{"formula": "H-decorated O vacancy near the interface of amorphous La2O3 on amorphous SiO2", "case": "1.6 Å deep in a-SiO2, measured from interface 1", "xc": "TASK", "remark": "one site in one model; the passivant doesn't stay bonded at the defect; its depth differs with its charge; the same calculation in HSE06 missed its lab check", "transition level above valence band of amorphous La2O3 (+1/-1) [eV]": 3.26}